clean Cu(111) surface versus an a-Al₂O₃ surface with 7.2 OH groups per nm², initial uptake of methoxo(methyl)bis(methylcyclopentadienyl)hafnium with no inhibitor, precursor at 10 Pa by transition-state theory on optB88-vdW//r2SCAN+rVV10 (no better than guessing on published processes) (remark: r2SCAN+rVV10 missed its lab check on sticking probabilities; first steps on ideal surfaces, not a film's selectivity; one patch of a glass that a learned potential made; the limits are for a further step that takes 1 s or no time; the slab has a lower form; this approach missed its lab check on selectivity; uptake on Cu(111) may be too high) -> minimum log10 ratio of the uptake rate on Cu(111) to that on Al₂O₃ at 150 °C -10.2, minimum log10 ratio of the uptake rate on Cu(111) to that on Al₂O₃ at 250 °C -8.6, minimum log10 ratio of the uptake rate on Cu(111) to that on Al₂O₃ at 350 °C -7.0, upper bound of log_10(r_Cu(111)/r_Al₂O₃), r = uptake rate, at 150 °C -2.0, upper bound of log_10(r_Cu(111)/r_Al₂O₃), r = uptake rate, at 250 °C -1.9, upper bound of log_10(r_Cu(111)/r_Al₂O₃), r = uptake rate, at 350 °C -1.4